Computed values

crystal & space group & functional & formation enthalpy [eV atom⁻¹] \\
\hline
Na2LiAs & P63/mmc & HSE & -0.58 \\
VSb2 & I4/mcm & r²SCAN & -0.06 \\